Simulation summary

We ran r²SCAN on P63mc GaN containing 2.7×10²¹ cm⁻³ of Ti_Ga substitutional defects (6.25% of Ga sites) (periodic neutral dopants, r2SCAN lattice of the undoped material, dopant site symmetry m, SOC not included) (remark: not checked against measurements; another form is close in energy, and other methods may prefer it; dopant states pin the Fermi level, so the carrier count is an estimate) and found that its scattering potential of the dopant for conduction electrons (product of cell volume and r.m.s. matrix element, wave vector change 0.61 Å⁻¹, 1.21 eV from the band edge) is 33 eV Å³.
We ran r²SCAN on anatase TiO2 (I41/amd) doped with Sn on 1.56% of the Ti sites (4.6×10²⁰ cm⁻³) (neutral dopants in a periodic supercell, undoped r2SCAN lattice parameters, without SOC) (remark: not checked against measurements) and found that its scattering potential of the dopant for conduction electrons (product of cell volume and r.m.s. matrix element, wave vector change 0.66 Å⁻¹, 0.12 eV from the band edge) is 61 eV Å³.
We ran LAK on r2SCAN geometries on cubic In2O3 (space group Ia-3) in which Re replaces 3.12% of the In atoms (9.5×10²⁰ cm⁻³) (neutral dopants periodically arranged on sites of symmetry -3 with 6-fold oxygen coordination, undoped lattice constants from r2SCAN, SOC omitted) (remark: not checked against measurements) and found that its scattering potential of the dopant for conduction electrons (product of cell volume and r.m.s. matrix element, wave vector change 0.62 Å⁻¹, 1.21 eV from the band edge) is 25 eV Å³.
We ran TASK on r2SCAN geometries on AlP (F-43m) with Te on 1.56% of the P sites (3.8×10²⁰ cm⁻³) (periodic array of neutral dopants, at the undoped r2SCAN lattice, no spin-orbit coupling) (remark: not checked against measurements) and found that its scattering potential of the dopant for conduction electrons (product of cell volume and r.m.s. matrix element, wave vector change 1.15 Å⁻¹, 0.00 eV from the band edge) is 130 eV Å³.